First-principles data

DFT (r2SCAN) gives RhZnZr2 in P4/mmm, #123 an ε_2^inter(3 eV) of 12 and an ε_2^inter(5 eV) of 9.6.
DFT (r2SCAN) gives Zr4Pd7Ga6 in Im-3m an ε_2^inter(3 eV) of 13 and an ε_2^inter(5 eV) of 10.